Simulation summary

Compound	Symmetry	Theory	Result
tetragonal Al4 Ir1 Si2 Tb2	I4/mmm, tetragonal	DFT (PBE)	volume 19.1 Å³/atom
rhombohedral As2 F9 K3	R32, rhombohedral	r2SCAN+rVV10	density 2.79 g/cm³; cohesive energy 3.71 eV/atom
monoclinic Ac1 Cs1 I4	P2/c, monoclinic	DFT (PBE)	magnetic moment 0.00 μB/atom
hexagonal C1 Re2 Si1	P63/mmc, hexagonal	DFT (r2SCAN)	formation energy 0.11 eV/atom